DFT results

marcasite FeS$_{2}$, under uniaxial strain of -0.8% in the [001] direction by PBE0 → calculated bandgap energy 2.74 eV
cubic S$_{2}$V [#205], (001) in-plane biaxial strain of -2% by PBEsol → V/N 15.5 Å³ per atom
BaPd2Sb2 [P4/mmm], -2% biaxial strain in the (001) plane by PBEsol → a-axis length 4.408 Å, cell length c 6.229 Å, ρ 8.146 g/cc, average nearest-neighbor distance 2.842 Å, distance from antimony to the closest atom in its first coordination shell 2.677 Å, maximum first-shell Sb–neighbour separation r$_{max}$ 3.190 Å
hexagonal ordered InTe$_{0.5}$Se$_{0.5}$ [#187], (0001) in-plane biaxial strain of +1.5% by LDA → energy relative to the unstrained structure 3.057 meV per atom, mean in-plane stress (negative in compression) 1.032 GPa